Au2Pt5Hf (I4/mmm, no. 139) by r2SCAN meta-GGA => mean Bader charge (Hf) 2.02 e, mean Bader charge (Pt) -0.40 e, mean Bader charge (Au) -0.01 e
Pb2BiF11 (Ibam) by r2SCAN meta-GGA => mean Bader charge (Pb) 2.57 e, mean Bader charge (Bi) 2.40 e, mean Bader charge (F) -0.69 e
C2H9N4O5P (P-1, no. 2) by r2SCAN+rVV10 => mean Bader charge (C) 1.93 e, mean Bader charge (H) 0.55 e, mean Bader charge (P) 3.87 e, mean Bader charge (O) -1.47 e, mean Bader charge (N) -1.33 e
Ga2Ge2O7 (P21/c) by r2SCAN meta-GGA => mean Bader charge (Ga) 2.03 e, mean Bader charge (Ge) 2.55 e, mean Bader charge (O) -1.31 e
LaPdSn4 (Cmcm) by r2SCAN meta-GGA => mean Bader charge (La) 1.42 e, mean Bader charge (Pd) -0.83 e, mean Bader charge (Sn) -0.15 e
Mg2NiGe2 (C2/m) by r2SCAN meta-GGA => mean Bader charge (Mg) 1.61 e, mean Bader charge (Ni) -0.78 e, mean Bader charge (Ge) -1.21 e
TaMo2Te4Se2 (R3m) by r2SCAN+rVV10 => mean Bader charge (Ta) 1.65 e, mean Bader charge (Mo) 0.67 e, mean Bader charge (Te) -0.32 e, mean Bader charge (Se) -0.86 e
Al2Gd6SiS14 (P3, no. 143) by r2SCAN meta-GGA => mean Bader charge (Gd) 1.97 e, mean Bader charge (Al) 2.35 e, mean Bader charge (Si) 2.72 e, mean Bader charge (S) -1.37 e
Rb2Sc2SnS6 (C2/m) by r2SCAN+rVV10 => mean Bader charge (Rb) 0.82 e, mean Bader charge (Sc) 1.89 e, mean Bader charge (Sn) 1.73 e, mean Bader charge (S) -1.19 e
Mg2Pd4AuSb (R-3m) by r2SCAN meta-GGA => mean Bader charge (Mg) 1.62 e, mean Bader charge (Pd) -0.71 e, mean Bader charge (Au) -0.63 e, mean Bader charge (Sb) 0.24 e
Pt3Ca2 (Cmce, no. 64) by r2SCAN meta-GGA => mean Bader charge (Ca) 1.42 e, mean Bader charge (Pt) -0.95 e
Bi7Zr10 (P-31m, no. 162) by r2SCAN meta-GGA => mean Bader charge (Zr) 1.02 e, mean Bader charge (Bi) -1.45 e
Cr2MgO6 (C2/m, no. 12) by r2SCAN+U => mean Bader charge (Mg) 1.78 e, mean Bader charge (Cr) 2.15 e, mean Bader charge (O) -1.02 e
Al3Mg6Sr2 (P-62m, no. 189) by r2SCAN meta-GGA => mean Bader charge (Sr) 1.34 e, mean Bader charge (Mg) 0.94 e, mean Bader charge (Al) -2.77 e
TaOI2Br (C2/m, no. 12) by r2SCAN+rVV10 => mean Bader charge (Ta) 2.42 e, mean Bader charge (O) -1.19 e, mean Bader charge (I) -0.39 e, mean Bader charge (Br) -0.46 e
Zn3Au2Ca3 (Cmcm, no. 63) by r2SCAN meta-GGA => mean Bader charge (Ca) 1.38 e, mean Bader charge (Au) -1.44 e, mean Bader charge (Zn) -0.42 e